Computed values

Q: What does r²SCAN give for SiO2 (space group Ama2)?
A: The strong-absorption edge at α = 10 × 10⁴ cm⁻¹ is 8.495 eV, the R at 589 nm is 3.506 %, the n at 589 nm is 1.461, the imaginary part of the refractive index at 589 nm is 0.000, the n at 193 nm is 1.574 and the imaginary part of the refractive index at 193 nm is 0.000.
Experiment gives SiO2 (amorphous, fused silica) a refractive index of 1.55 (at 200 nm).

Q: What does HSE06 give for Ca₄H₆BrCl (space group C2/m) (-3% uniaxial strain along [010])?
A: The cell volume per atom is 14.5 Å3/atom.

Task: estimate the HISS result for CoCu₂Al₄ intermetallic (space group R-3m).
Answer: theoretical energy gap 0.00 eV

Task: estimate the PET-OMat-S (machine-learned potential) result for Li2TaBiSe6 (space group R-3).
Answer: cell volume per atom 24.0 Å3/atom

Q: What does PBEsol give for Tl₂SrZn₂S₄ (thallium strontium zinc sulfide) (space group C2/m)?
A: The cell volume per atom is 24.4 Å3/atom.

Task: estimate the HSE06 result for In₂Al₄N₅As (space group P3m1) (on the lattice of Ga2Al4N5As).
Answer: near-Fermi-level density of states (DOS, window half-width ≈ 0.4 eV) 0.057 states/eV per atom

Q: What does HSE06 give for BaCd₃O₄ (barium cadmium oxide) (space group Cmmm) (on the lattice of BaSr3O4) (remark: doubtful)?
A: The theoretical energy gap is 0.48 eV.

Task: estimate the HSE06 result for TiAu2Ag6 (space group C2/m).
Answer: theoretical energy gap 0.00 eV